First-principles data

At the DD-r2SCANH with spin-orbit coupling level, lead hafnate (space group No. 161) shows a minimum direct energy gap less the fundamental gap with the dielectric-dependent hybrid DD-r²SCANH of 0.00 eV.
According to DD-r2SCANH with spin-orbit coupling, RhO(OH) (space group Pmn21) has a minimum direct energy gap less the fundamental gap with the dielectric-dependent hybrid DD-r²SCANH of 0.38 eV.
According to DD-r2SCANH with spin-orbit coupling, YSeBr (space group No. 59) has a minimum direct energy gap less the fundamental gap with the dielectric-dependent hybrid DD-r²SCANH of 0.00 eV.
At the DD-r2SCANH with spin-orbit coupling level, SnP2Se6 (space group No. 43) shows a minimum direct energy gap less the fundamental gap with the dielectric-dependent hybrid DD-r²SCANH of 0.06 eV.
According to DD-r2SCANH with spin-orbit coupling, KGeIF2 (space group No. 11) has a minimum direct energy gap less the fundamental gap with the dielectric-dependent hybrid DD-r²SCANH of 0.02 eV.
At the DD-r2SCANH with spin-orbit coupling level, Na3SbO3 (space group No. 217) shows a minimum direct energy gap less the fundamental gap with the dielectric-dependent hybrid DD-r²SCANH of 0.04 eV.
At the DD-r2SCANH with spin-orbit coupling level, MoO3 (space group I4mm) shows a minimum direct energy gap less the fundamental gap with the dielectric-dependent hybrid DD-r²SCANH of 1.13 eV.
According to DD-r2SCANH with spin-orbit coupling, tantalum borate (space group No. 141) has a minimum direct energy gap less the fundamental gap with the dielectric-dependent hybrid DD-r²SCANH of 0.04 eV.
At the DD-r2SCANH with spin-orbit coupling level, Au3ScCl6 (space group No. 148) shows a minimum direct energy gap less the fundamental gap with the dielectric-dependent hybrid DD-r²SCANH of 0.10 eV.
At the DD-r2SCANH with spin-orbit coupling level, NaZrMnH6 (space group No. 216) shows a minimum direct energy gap less the fundamental gap with the dielectric-dependent hybrid DD-r²SCANH of 0.33 eV.
According to DD-r2SCANH with spin-orbit coupling, lanthanum oxyselenide (space group No. 164) has a minimum direct energy gap less the fundamental gap with the dielectric-dependent hybrid DD-r²SCANH of 0.25 eV.
According to DD-r2SCANH with spin-orbit coupling, Li3MgZn2N3 (space group Imm2) has a minimum direct energy gap less the fundamental gap with the dielectric-dependent hybrid DD-r²SCANH of 0.00 eV.
At the DD-r2SCANH with spin-orbit coupling level, thorium nitride bromide (space group No. 129) shows a minimum direct energy gap less the fundamental gap with the dielectric-dependent hybrid DD-r²SCANH of 0.08 eV.
According to DD-r2SCANH with spin-orbit coupling, CsBr4Cl (space group No. 63) has a minimum direct energy gap less the fundamental gap with the dielectric-dependent hybrid DD-r²SCANH of 0.33 eV.
At the DD-r2SCANH with spin-orbit coupling level, NaAg2PS4 (space group No. 121) shows a minimum direct energy gap less the fundamental gap with the dielectric-dependent hybrid DD-r²SCANH of 0.46 eV.
According to DD-r2SCANH with spin-orbit coupling, PbLaLuS4 (space group No. 62) has a minimum direct energy gap less the fundamental gap with the dielectric-dependent hybrid DD-r²SCANH of 0.12 eV.
According to DD-r2SCANH with spin-orbit coupling, Sr2H2IBr (space group No. 11) has a minimum direct energy gap less the fundamental gap with the dielectric-dependent hybrid DD-r²SCANH of 0.00 eV.
At the DD-r2SCANH with spin-orbit coupling level, GaTeCl (space group Pnnm) shows a minimum direct energy gap less the fundamental gap with the dielectric-dependent hybrid DD-r²SCANH of 0.06 eV.
At the DD-r2SCANH with spin-orbit coupling level, PdGeS3 (space group No. 12) shows a minimum direct energy gap less the fundamental gap with the dielectric-dependent hybrid DD-r²SCANH of 0.28 eV.
According to DD-r2SCANH with spin-orbit coupling, KAlSiTe4 (space group No. 125) has a minimum direct energy gap less the fundamental gap with the dielectric-dependent hybrid DD-r²SCANH of 0.00 eV.
According to DD-r2SCANH with spin-orbit coupling, NaCuCO3 (space group No. 11) has a minimum direct energy gap less the fundamental gap with the dielectric-dependent hybrid DD-r²SCANH of 0.00 eV.
According to DD-r2SCANH with spin-orbit coupling, CsHTe·H2O (space group P1) has a minimum direct energy gap less the fundamental gap with the dielectric-dependent hybrid DD-r²SCANH of 0.02 eV.
At the DD-r2SCANH with spin-orbit coupling level, CuI (space group P4/nmm) shows a minimum direct energy gap less the fundamental gap with the dielectric-dependent hybrid DD-r²SCANH of 0.00 eV.
According to DD-r2SCANH with spin-orbit coupling, PbLa2Se4 (space group I-42d) has a minimum direct energy gap less the fundamental gap with the dielectric-dependent hybrid DD-r²SCANH of 0.04 eV.
According to DD-r2SCANH with spin-orbit coupling, cesium hafnium chloride (space group No. 164) has a minimum direct energy gap less the fundamental gap with the dielectric-dependent hybrid DD-r²SCANH of 0.00 eV.
According to DD-r2SCANH with spin-orbit coupling, RbCd(CO3)F (space group No. 187) has a minimum direct energy gap less the fundamental gap with the dielectric-dependent hybrid DD-r²SCANH of 0.00 eV.
According to DD-r2SCANH with spin-orbit coupling, Na2TlAgF6 (space group No. 146) has a minimum direct energy gap less the fundamental gap with the dielectric-dependent hybrid DD-r²SCANH of 0.00 eV.
According to DD-r2SCANH with spin-orbit coupling, NaBi(CO3)2 (space group No. 148) has a minimum direct energy gap less the fundamental gap with the dielectric-dependent hybrid DD-r²SCANH of 0.12 eV.
At the DD-r2SCANH with spin-orbit coupling level, ZnGa3TiN5 (space group No. 20) shows a minimum direct energy gap less the fundamental gap with the dielectric-dependent hybrid DD-r²SCANH of 0.08 eV.
According to DD-r2SCANH, Li3VO4 (space group Pmn21) has a minimum direct energy gap less the fundamental gap with the dielectric-dependent hybrid DD-r²SCANH of 0.06 eV.
At the DD-r2SCANH with spin-orbit coupling level, pyrochlore Y2Pt2O7 shows a minimum direct energy gap less the fundamental gap with the dielectric-dependent hybrid DD-r²SCANH of 0.23 eV.
At the DD-r2SCANH with spin-orbit coupling level, Sb2(AsO4)(PO4) (space group No. 6) shows a minimum direct energy gap less the fundamental gap with the dielectric-dependent hybrid DD-r²SCANH of 0.39 eV.